DFT results

| crystal | space group | case | functional | remark | result |
|---|---|---|---|---|---|
| ZnAl10O16 | R3m | interstitial Al, in the growth that favours it most | r²SCAN with HSE06 band edges | further charges may be stable | energy of formation for net charge +3 with the electron chemical potential at the VBM -9.73 eV |
| scheelite-type yttrium vanadate | I4_1/a, no. 88 | native vanadium interstitial, at the allowed chemical potentials that minimize its formation energy | r²SCAN with HSE06 band edges | - | energy of formation for net charge +5 with the electron chemical potential at the VBM -8.52 eV; energy of formation for net charge +4 with the electron chemical potential at the VBM -7.74 eV; energy of formation for net charge +3 with the electron chemical potential at the VBM -6.47 eV; energy of formation for net charge +2 with the electron chemical potential at the VBM -4.29 eV; energy of formation for net charge +1 with the electron chemical potential at the VBM -1.61 eV; energy of formation for net charge 0 with the electron chemical potential at the VBM 1.48 eV |
| Ba3Hf2O7 | I4/mmm, no. 139 | O monovacancy, 2b position, fractional coordinates 0, 0, 0.5, optimal growth conditions for forming the defect | r²SCAN with HSE06 band edges | further charges may be stable | energy of formation for net charge +2 with the electron chemical potential at the VBM -6.25 eV; energy of formation for net charge +1 with the electron chemical potential at the VBM -2.94 eV; energy of formation for net charge 0 with the electron chemical potential at the VBM 1.40 eV |
| Na2BeSiO4 | P21/c | Al on Be's site, in the growth that favours it most | r²SCAN with HSE06 band edges | further charges may be stable | energy of formation for net charge +1 with the electron chemical potential at the VBM -3.50 eV; energy of formation for net charge -1 with the electron chemical potential at the VBM 8.97 eV |